First-principles data

Ag4Cu (P4/mmm), (110) facet, d_slab = 6.1 Å / DFT-PBEsol / density of states N(E) averaged over approximately E_F ± 0.2 eV: 0.299 states/eV per atom
Ta2W (Cmcm) / PET-OMat-S (machine-learned potential) / volume per atom: 17.5 A^3/atom
Ni5In (Cmmm) / PET-OMat-S (machine-learned potential) / volume per atom: 12.2 A^3/atom
TiRh2Pd (P4/mmm), neutral Ti on the Pd site, 32-atom simulation cell / DFT-r2SCAN / density of states N(E) averaged over approximately E_F ± 0.4 eV: 0.745 states/eV per atom
NiAgSe3, (010) film, about 12 Å thick (on the ordered crystal's own axes), with S for the outermost Se / DFT-HSE06 / density of states N(E) averaged over approximately E_F ± 0.2 eV: 0.262 states/eV per atom / spin polarisation near the Fermi level: 84.55 % / max. atomic spin moment m_s: 1.194 μB
RbZnI3 (C2/m), (001) facet, d_slab = 5.8 Å / DFT-r2SCAN / CBM depth below vacuum: 2.11 eV
Co2Te2ClBr (Pmm2) / HISS / max. atomic spin moment m_s: 0.958 μB
MnCo2Ni (P4/mmm) / PBEsol+DMFT / max. long-lived d moment (PM state): 2.481 μB / largest instantaneous d-shell magnetic moment: 2.984 μB
NbVMo2 (Fm-3m), (110) surface, 8.8 Å film / HISS+SOC (remark: doubtful: it includes the strain energy of another functional's geometry) / surface energy: 3.02 J/m²
Co5RuNi6Cu3 (P31m) / DFT-PBEsol / volume per atom: 10.8 A^3/atom
MnPd5S (P4/mmm) / optPBE-vdW / density of states N(E) averaged over approximately E_F ± 0.4 eV: 0.463 states/eV per atom / spin polarisation near the Fermi level: 13.13 % / max. atomic spin moment m_s: 4.059 μB
ScCuSeS (Cm) / r²SCAN+D3(BJ)-ATM / ΔH_f: -1.43 eV atom⁻¹
LiNbO3-type magnesium titanium trioxide (R3c), Ir-for-Mg substitution, 1 of 8 replaced / r²SCAN+rVV10 / net spin magnetization integrated over the cell: 1 μB / max. atomic spin moment m_s: 0.112 μB
ScZrCoZn (F-43m), Hf-for-Zr substitution, 25% Hf doping / DFT-r2SCAN / lattice constant a: 6.448 angstrom / average of the 8 shortest interatomic distances from the doping site: 2.769 angstrom / ΔV_atom/V_atom: -0.489 %
MoRuRhCo (Pmm2) / DFT-HSE06 / theoretical energy band gap: 0.00 eV
Mo4CoGaSe5S3 (Cm) / DFT-r2SCAN (remark: doubtful: the cells may differ in a second way, such as a distortion that only some of them made, so their differences needn't come from the stated change) / theoretical energy band gap: 0.52 eV